Calculated properties

compound	system	method	remark	result
bare W(110) surface	reaction Mo(cht)(CO)3 → C10H7MoO3* + H* (by C-H scission; Mo(cht)(CO)3 = tricarbonyl(cycloheptatriene)molybdenum) at a full inhibitor layer of aniline (bound by aniline → C6H6N* + ½ H2; 2.0 per nm²), less one molecule per cell,, 1.48 nm² cell, gas at 10 Pa	transition-state theory on optB88-vdW//r2SCAN+rVV10	not checked against measurements; with estimated vibrations	log₁₀ of the net reaction rate per surface site (s⁻¹) at 150 °C, side reactions ignored 4.2; log₁₀ of the net reaction rate per surface site (s⁻¹) at 250 °C, side reactions ignored 4.1; log₁₀ of the net reaction rate per surface site (s⁻¹) at 350 °C, side reactions ignored 4.1
methyl-terminated amorphous SiO2 with residual OH (2.8 Si-CH3 and 1.4 OH per nm²), a model of SiOCH	reaction O-H* + Ru(chd)(CO)3 → O-Ru(CO)3(chd·H)* (Ru(chd)(CO)3 = tricarbonyl(1,3-cyclohexadiene)ruthenium) at a full inhibitor layer of (dimethylamino)trimethylsilane (bound by SiMe3(NMe2) + H* → SiC3H9* + C2H7N; 0.7 per nm²), 1.45 nm² cell, gas at 10 Pa	transition-state theory on rev-vdW-DF2//r2SCAN+rVV10	not checked against measurements; from a constrained structure, not a true saddle; one patch of a glass that a learned potential made; the final products' energy is unknown; the slab may have a lower form; with estimated vibrations	log₁₀ of the net reaction rate per surface site (s⁻¹) at 150 °C, side reactions ignored -43.5; log₁₀ of the net reaction rate per surface site (s⁻¹) at 250 °C, side reactions ignored -35.7; log₁₀ of the net reaction rate per surface site (s⁻¹) at 350 °C, side reactions ignored -30.4
pristine TiN(100)	reaction MoCl5 → MoCl4* + Cl* at a full inhibitor layer of pyridine (bound by pyridine → C5H4N* + ½ H2; 4.5 per nm²), 1.78 nm² cell, gas at 10 Pa	transition-state theory on r2SCAN+rVV10	not checked against measurements; each molecule is taken to wait as the bound ion; from a constrained structure, not a true saddle; its electronic state is in doubt; the adsorbed precursor is ionized, so this holds only at about one per cell; the product can fall back, so it assumes a further step that takes 1 s; the top may be a constrained point on the way into the layer; with estimated vibrations	log₁₀ of the net reaction rate per surface site (s⁻¹) at 250 °C, side reactions ignored 2.7; log₁₀ of the net reaction rate per surface site (s⁻¹) at 400 °C, side reactions ignored 1.7; log₁₀ of the net reaction rate per surface site (s⁻¹) at 550 °C, side reactions ignored 1.1
amorphous Al2O3 surface with an OH density of 7.2 nm⁻²	reaction O-H* + IMe → O* and (IMe·H)* (IMe = 1,3-dimethylimidazol-2-ylidene), 1.11 nm² cell, gas at 10 Pa	transition-state theory on optB88-vdW//r2SCAN+rVV10	r2SCAN+rVV10 missed its lab check on sticking probabilities; no saddle was found; one patch of a glass that a learned potential made; the product can fall back, so it assumes a further step that takes 1 s; the slab has a lower form	log₁₀ of the net reaction rate per surface site (s⁻¹) at 150 °C, side reactions ignored -0.5; log₁₀ of the net reaction rate per surface site (s⁻¹) at 250 °C, side reactions ignored -0.4; log₁₀ of the net reaction rate per surface site (s⁻¹) at 350 °C, side reactions ignored -0.4; log₁₀ of the net reaction rate per surface site (s⁻¹) at 450 °C, side reactions ignored -1.3
amorphous HfO2 surface with an OH density of 6.7 nm⁻²	reaction HfCl4 → HfCl3* + Cl* at a full inhibitor layer of iodoethane (bound by EtI → C2H5* + I*; 1.7 per nm²), less one molecule per cell,, 1.19 nm² cell, gas at 10 Pa	transition-state theory on ωB97M-V//r2SCAN+rVV10	not checked against measurements; one patch of a glass that a learned potential made; the product can fall back, so it assumes a further step that takes 1 s; with estimated vibrations	log₁₀ of the net reaction rate per surface site (s⁻¹) at 150 °C, side reactions ignored -15.8; log₁₀ of the net reaction rate per surface site (s⁻¹) at 250 °C, side reactions ignored -12.6; log₁₀ of the net reaction rate per surface site (s⁻¹) at 350 °C, side reactions ignored -10.4
amorphous Si3N4 with 4.3×10¹⁴ cm⁻² NH2 and 4.3×10¹⁴ cm⁻² NH	reaction [C2H3O2]* + Hf(MeCp)2Me(OMe) → Me* + [C2H3O2]Hf(MeCp)2(OMe) (Hf(MeCp)2Me(OMe) = methoxo(methyl)bis(methylcyclopentadienyl)hafnium) at a full inhibitor layer of acetic acid (bound by AcOH + NH2* → C2H3O2* + NH3; 4.3 per nm²), 1.16 nm² cell, gas at 10 Pa	transition-state theory on HSE06-D3(BJ)//r2SCAN+rVV10	not checked against measurements; an unconfirmed saddle; its edge-sharing tetrahedra may be unusually reactive; one patch of a glass that a learned potential made; the separated products may be too high; the slab has a lower form; with estimated vibrations	log₁₀ of the net reaction rate per surface site (s⁻¹) at 150 °C, side reactions ignored -29.4; log₁₀ of the net reaction rate per surface site (s⁻¹) at 250 °C, side reactions ignored -24.8; log₁₀ of the net reaction rate per surface site (s⁻¹) at 350 °C, side reactions ignored -21.6
bare Ru(0001) surface	reaction [C11H19O2]* + Hf(NMe2)4 → NMe2* + [C11H19O2]Hf(NMe2)3* (Hf(NMe2)4 = tetrakis(dimethylamido)hafnium) at a full inhibitor layer of 2,2,6,6-tetramethyl-3,5-heptanedione (enol) (bound by Hthd → C11H19O2* + ½ H2; 1.9 per nm²), 1.57 nm² cell, gas at 10 Pa	transition-state theory on rev-vdW-DF2//r2SCAN+rVV10	not checked against measurements; from a constrained structure, not a true saddle; the final products' energy is unknown; with estimated vibrations	log₁₀ of the net reaction rate per surface site (s⁻¹) at 150 °C, side reactions ignored -41.4; log₁₀ of the net reaction rate per surface site (s⁻¹) at 250 °C, side reactions ignored -34.7; log₁₀ of the net reaction rate per surface site (s⁻¹) at 350 °C, side reactions ignored -30.2
hydroxylated ZrO2(-111) in the monoclinic phase, with 4.5 bridging OH/nm²	reaction Mo(CO)6 → Mo(CO)5* + CO, 1.33 nm² cell, gas at 10 Pa	transition-state theory on ωB97M-V//r2SCAN+rVV10	r2SCAN+rVV10 missed its lab check on sticking probabilities	log₁₀ of the net reaction rate per surface site (s⁻¹) at 150 °C, side reactions ignored -5.8; log₁₀ of the net reaction rate per surface site (s⁻¹) at 250 °C, side reactions ignored -4.8; log₁₀ of the net reaction rate per surface site (s⁻¹) at 350 °C, side reactions ignored -4.1; log₁₀ of the net reaction rate per surface site (s⁻¹) at 450 °C, side reactions ignored -3.5